r2SCAN meta-GGA gives K2SiP2 (space group Ibam) a volume of 27.2 Å³ per atom. r2SCAN+rVV10 gives CuSc2Te2F4 (space group I41/amd) a volume of 18.6 Å³ per atom.